| Compound | Space group | Case | Method | Remark | Result |
|---|---|---|---|---|---|
| Ni2Pd3Te5Se5 | Cm | - | r2SCAN+rVV10 | - | ρ_calc 7.66 g/cm3; energy above the lowest-energy combination of other phases 33 meV atom⁻¹; atomization energy per atom 3.59 eV per atom; total density of states (TDOS) at EF 0.44 per eV per atom |
| tetragonal Ni₃Pt₅P₃ | I4₁md, #109 | - | r²SCAN | - | average volume per atom 13.9 Å^3/atom |
| tetragonal Ba₃Pb₂O₃ | I4/mmm, #139 | (001)-oriented surface | r²SCAN | on the BaO side of (001), next to Ba and O | r2SCAN E_act for surface dissociation of H₂ (gas-phase initial state) 0.07 eV; energy barrier for H₂ dissociation from the molecularly adsorbed state (r²SCAN) 0.16 eV; r2SCAN transition-state energy for H₂ dissociation 0.07 eV; H₂ dissociated-state energy with the fragments next to each other (r2SCAN meta-GGA) -0.01 eV |
| BeZrI6 | Cm | Li on Be's site | the study of a defect (r2SCAN+rVV10, against HSE06's band edges, with one trapped carrier's self-interaction removed) | - | dopant defect formation energy with EF at the centre of the gap 0.81 eV |